A magnesium-on-indium substitution (MgIn) (site 3 of 3) in In<sub>3</sub>N<sub>2</sub>P (Cmc2<sub>1</sub>) (sublattice concentration 1/12) was studied in OFR2 (remark: doubtful: it includes the strain energy of another functional's geometry), where its substitution energy equals -0.57 eV.

Within PBEsol, a nickel-on-silicon substitution (NiSi) in iron disilicide (FeSi<sub>2</sub>) (P4/mmm) (sublattice concentration 1/16) is found to have a substitution energy of 0.49 eV.

Within HSE06, the (101) surface of RbCaCl3 (P4/mbm) (4.4 Å film) is found to have a calculated smallest direct gap of 6.400 eV.

Within rev-vdW-DF2, Pb substituting for In (next to 4 P) in In2Ga2P3As (Cm) (1 in 8) (remark: doubtful: it includes the strain energy of another functional's geometry) is found to have a substitution energy of 1.45 eV.

Within PBEsol+U, GdAuCu4 (F-43m) is found to have a density of states within about 0.4 eV of the Fermi level of 0.457 states/eV per atom, a spin polarisation near the Fermi level of -3.62 % and a largest spin moment on one atom of 6.914 μB.

A lead-on-tin substitution (PbSn) in orthorhombic Pd<sub>2</sub>Sn (sublattice concentration 1/8) was studied in OFR2 (remark: doubtful: it includes the strain energy of another functional's geometry), where its substitution energy equals 0.88 eV.

Nb substituting for Hf in HfNiP (Pnma) (1 in 8) was studied in PBEsol, where its substitution energy equals 0.61 eV.

A gold-on-nickel substitution (AuNi) (next to 4 Co, 2 Fe, 2 Mn and 4 Ni) in MnFeCo<sub>2</sub>Ni<sub>4</sub> intermetallic (P-4m2) (sublattice concentration 1/16) was studied in MS-B86bl (remark: doubtful: it includes the strain energy of another functional's geometry), where its substitution energy equals 0.28 eV.

Within AM05, a cadmium-on-zinc substitution (CdZn) in MgZnSn intermetallic (Cmc2<sub>1</sub>) (sublattice concentration 1/8) is found to have a density of states within about 0.4 eV of the Fermi level of 0.254 states/eV per atom.

The (001) face of vanadium tantalum oxide (VTaO<sub>4</sub>) (P2<sub>1</sub>/c) (5.0 Å thick) was studied in HSE06, where its electron affinity equals 3.57 eV.

Within PBEsol, lanthanum yttrium zirconium oxide (LaY<sub>3</sub>Zr<sub>4</sub>O<sub>14</sub>) (R-3m) is found to have an electron effective mass of 0.73 m_e.

Within PBEsol, a vanadium-on-aluminum substitution in NbRu<sub>2</sub>Al intermetallic (Fm-3m) (sublattice concentration 1/8) is found to have a density of states within about 0.4 eV of the Fermi level of 0.289 states/eV per atom, a spin polarisation near the Fermi level of 16.43 %, a net spin moment of the cell of 0.912 μB and a largest spin moment on one atom of 0.658 μB.